Computed values

Compound	Symmetry	Case	Theory	Remark	Result
(110)-oriented CsAgS3 surface	C2/c	t_film = 10.3 Å	PBEsol+D3	doubtful: a label or description may not fit the structure that was computed	VBM depth below vacuum 4.81 eV
K2Ca2PAs	P4mm	neutral point defect V(Ca), simulation box of 24 atoms	DFT-HSE06	-	theoretical largest Eg near the Fermi energy 1.119 eV; theoretical energy separation between the highest filled and lowest empty states 0.000 eV; total spin magnetic moment of the cell 2 μ_B; largest local magnetic moment (spin contribution) 0.218 μ_B
Mg5Au6Ga	Immm	(001) surface, 13.9 Å film	DFT-r2SCAN	-	surface energy per unit area 0.92 J m-2
Rb4KF5	Immm	-	DFT-r2SCAN	-	lattice parameter a 3.934 Å; lattice constant b 5.583 Å; c 19.73 Å
Co2Ni8Zn	C2/m	-	DFT-r2SCAN	-	DOS within ~0.4 eV of EF 0.926 states/eV per atom; DOS spin polarization near EF -67.57 %; largest local magnetic moment (spin contribution) 2.014 μ_B
1T-palladium ditelluride	-	point defect Ir(Pd), with 16.7% iridium	DFT-HSE06	-	DOS within ~0.4 eV of EF 0.313 states/eV per atom
CrCoGe	P63/mmc	-	r2SCAN+rVV10	-	DOS within ~0.4 eV of EF 0.562 states/eV per atom; DOS spin polarization near EF 22.93 %; largest local magnetic moment (spin contribution) 2.842 μ_B
Ni3ZnC	Pm-3m	point defect B(C), 1 of 8 replaced	DFT-HSE06	-	DOS within ~0.4 eV of EF 0.515 states/eV per atom
Sr2CaAu	Pnma	-	r2SCAN+SOC	-	theoretical energy gap 0.00 eV
Ti2Ni	Fd-3m	point defect La(Ti) (14-fold site), 1 of 16 replaced	DFT-r2SCAN	-	substitutional energy 1.98 eV
La4Te2SeS	P2/m	-	BLYP	-	DOS within ~0.4 eV of EF 0.581 states/eV per atom
(101)-oriented Mn2Co4Ga2C surface	I4/mmm	t_film = 8.4 Å	PET-OMat-S (machine-learned potential)	-	surface energy per unit area 1.78 J m-2
La8AuZn2	P-1	neutral point defect Au(Zn), simulation box of 33 atoms	r2SCAN+D3(BJ)	-	DOS within ~0.4 eV of EF 1.020 states/eV per atom
Y3CoAl3Sn2	P-62m	-	MACE-MPA-0 (machine-learned potential)	-	E_form -0.61 eV atom⁻¹
(11-20)-oriented KLi2As surface	R-3m	t_film = 11.0 Å	DFT-r2SCAN	-	VBM depth below vacuum 3.73 eV
TiTa2NbC4	P4mm	point defect Sc(Ta) (site 1 of 2), 1 of 8 replaced	DFT-PBEsol	-	DOS within ~0.4 eV of EF 0.294 states/eV per atom
HfPd6Zn5	Cmmm	neutral point defect Zn(Pd) (next to 2 Hf, 4 Pd and 6 Zn), simulation box of 36 atoms	HSEsol	-	DOS within ~0.4 eV of EF 0.281 states/eV per atom
InGe6Te8	R-3	2D slab, layer count 1	rev-vdW-DF2	-	cleaving energy 0.38 J m-2
(001)-oriented Sr2Sn surface	Pnma	t_film = 20.0 Å	DFT-r2SCAN	-	VBM depth below vacuum 2.58 eV
HfZrSn2S8	C2/m	point defect As(S) (next to 1 Hf, 1 Sn and 1 Zr), 1 of 32 replaced	DFT-r2SCAN	-	substitutional energy 2.56 eV
InCuSnS3	Ama2	-	DFT-HSE06	-	median optical transition energy 4.495 eV
Nb3Rh	P4/mmm	-	HSEsol	-	DOS within ~0.4 eV of EF 0.655 states/eV per atom
Mo3Ga4	Immm	-	optPBE-vdW	doubtful: it includes the strain energy of another functional's geometry	E_form 0.12 eV atom⁻¹
(100)-oriented Sr2Pt2Al3 surface	C2/m	t_film = 14.6 Å	DFT-r2SCAN	-	DOS within ~0.2 eV of EF 0.488 states/eV per atom